Calculated properties

Calculations on Ge2Si5C5 in Cm with SevenNet-0 (machine-learned potential) yield a volume of 14.5 A^3/atom. Calculations on a two-dimensional structure of CdZnCl4 with DFT (PBEsol) yield an ionization energy of 7.88 eV. Calculations on aluminum selenide in R-3c (on the lattice of Al2S3) with DFT-LDA yield an electron effective mass of 0.34 mₑ. With rev-vdW-DF2, we obtain for NiP2GeSe6 in C2 (on the lattice of NiP2SnSe6) a total magnetic moment per atom of 0.20 μ_B/atom.